Calculated properties

Task: estimate the r2SCAN result for K₃W₂Co₄As₆ [C2/m, monoclinic].
Answer: net magnetization 0.00 Bohr magnetons per atom

Q: What does r2SCAN give for a (101) slab of Zr₂Ga [I4/mcm, tetragonal]?
A: The surface energy γ is 1.80 J m-2.

Q: What does DD-r²SCANH with spin-orbit coupling give for Tl3SbO3 [P21/c]?
A: The excess of the smallest direct bandgap over the fundamental bandgap at the DD-r2SCANH level is 0.00 eV.

Task: estimate the r²SCAN+rVV10 result for GdIBrCl [P1̄, triclinic].
Answer: net magnetization 0.00 Bohr magnetons per atom